First-principles data

3C-GaP, tellurium–silicon complex (Te_P–Si_Ga), charge +1, spin 1/2, about C3v symmetry, nucleus: P with 4 Ga at 2.36 Å, 5.52 Å from the atom with the most spin, mean of 3 alike by PBEsol on HSE06 geometries (remark: this charge is never the stable one; the isotropic part lacks core polarization; in a test radical the isotropic part was over 25% off the all-electron value) -> isotropic hfcc a(³¹P) 49.4 MHz, ³¹P dipolar HFC A_dip (A∥ = A_iso + 2A_dip) 3.03 MHz
cubic InP in F-43m, gallium incorporated on the phosphorus sublattice, charge 0, spin 1, about C3v symmetry, nucleus: P with 4 In at 2.56 to 2.57 Å, 4.18 Å from the atom with the most spin, mean of 6 alike by PBEsol on HSE06 geometries (remark: the ground state is unsure; the isotropic part lacks core polarization; in a test radical the isotropic part was over 25% off the all-electron value) -> isotropic hfcc a(³¹P) 32.7 MHz, ³¹P dipolar HFC A_dip (A∥ = A_iso + 2A_dip) 12.2 MHz